Simulation summary

Calculations on GaSiSbN4 (space group R3) with rVV10 yield an electron effective mass m* of 0.32 m_0.
With DFT-PBEsol, we obtain for SrCaSiO4 (space group Cmcm) an electron effective mass m* of 0.57 m_0.
With DFT-r2SCAN, we obtain for InAlS3 (space group P63/mmc) an electron effective mass m* of 0.19 m_0.
Calculations on C10H6Te2 (space group P-1) with r2SCAN+D3(BJ) yield an electron effective mass m* of 1.69 m_0.
Calculations on K2Mg2SbBi (space group P4mm) with DFT-PBEsol yield an electron effective mass m* of 0.10 m_0.
With r2SCAN+rVV10, we obtain for Fr2NiH4 (space group I4/mmm) (at p = 3 GPa) an electron effective mass m* of 0.43 m_0.
With rVV10, we obtain for C7H8O2Te (space group P-1) an electron effective mass m* of 2.17 m_0.
Calculations on C10H7Sb3 (space group P-1) with r2SCAN+rVV10 (remark: doubtful) yield an electron effective mass m* of 0.62 m_0.
Calculations on PbCdSe2 (space group P63mc) (under uniaxial strain of -1.5% in the [11-20] direction) with GLLB-SC (remark: doubtful) yield an electron effective mass m* of 0.30 m_0.
Calculations on RbBrCl2 (space group R-3m) ((0001)-plane biaxial strain: +2%, cell clamped out of plane) with DFT (LDA) yield an electron effective mass m* of 0.90 m_0.
Calculations on open-framework Si (Si24) (under uniaxial strain of -0.8% in the [001] direction) with GFN1-xTB (tight binding) yield an electron effective mass m* of 0.37 m_0. When unstrained Si (phase not stated) is measured, the electron mass is 0.19 m_e (lowest value of the anisotropic mass).
With mBJ, we obtain for ScSiIO6 (space group P312) an electron effective mass m* of 0.78 m_0.
Calculations on SrBi2SnO6 (space group R3) ((10-10)-plane biaxial strain: -1.6%) with DFT-r2SCAN yield an electron effective mass m* of 1.01 m_0.
With TASK, we obtain for CaAl2S4 (space group I422) an electron effective mass m* of 0.55 m_0.
Calculations on rock-salt ZnO (space group Fm-3m) (under uniaxial strain of -0.5% in the [111] direction) with mBJ yield an electron effective mass m* of 0.30 m_0. As measured, unstrained ZnO (P63mc) has an electron mass of 0.24 m_e (298 K).
With r2SCAN+rVV10+SOC, we obtain for SiH3F2NOS (space group P-1) (at 0.5 GPa) an electron effective mass m* of 0.81 m_0.
With r2SCAN+rVV10, we obtain for C20H10N4O2 (space group P-1) (at p = 2 GPa) an electron effective mass m* of 1.47 m_0.
With r2SCAN+D3(BJ), we obtain for Ag2BiSbO4 (space group C2) (on the lattice of K2BiSbO4) an electron effective mass m* of 0.67 m_0.
With DFT-HSE06, we obtain for MgIn2HfO6 (space group R-3) an electron effective mass m* of 0.35 m_0.
With vdW-DF-cx, we obtain for CdSiP2 chalcopyrite (under uniaxial strain of -0.8% in the [110] direction) an electron effective mass m* of 0.34 m_0.
With DFT-PBEsol, we obtain for CdAt2 (space group I-42d) an electron effective mass m* of 0.15 m_0.
Calculations on Fr4Mg2TeSe3 (space group Cm) with MS2 yield an electron effective mass m* of 0.24 m_0.
With r2SCAN+rVV10, we obtain for MgSiSe3 (space group C2/c) an electron effective mass m* of 0.27 m_0.
Calculations on C10H10O4S2 (space group P-1) (at p = 8 GPa) with rVV10 (remark: doubtful) yield an electron effective mass m* of 1.79 m_0.
With DFT-PBEsol, we obtain for TiSiO4 (space group P21) (remark: doubtful) an electron effective mass m* of 6.11 m_0.
Calculations on CsScS2 (space group R-3m) with LAK yield an electron effective mass m* of 0.55 m_0.
Calculations on double perovskite LiLa2TaO6 with DFT-r2SCAN yield an electron effective mass m* of 2.22 m_0.
Calculations on PbMoF6 (space group P312) with DFT-r2SCAN (remark: doubtful) yield an electron effective mass m* of 4.91 m_0.
Calculations on N (space group Immm) (at 3 GPa) with LAK yield an electron effective mass m* of 1.51 m_0.
Calculations on AgSc4AlSe8 (space group P-42m) (-2.4% uniaxial strain along [100]) with DFT (LDA) yield an electron effective mass m* of 2.37 m_0.
Calculations on C4F6 (space group R-3m) (at p = 1.5 GPa) with r2SCAN+D3(BJ) (remark: doubtful) yield an electron effective mass m* of 4.97 m_0.
With DFT (LDA), we obtain for GaAlP2 (space group P3m1) (remark: doubtful) an electron effective mass m* of 0.18 m_0.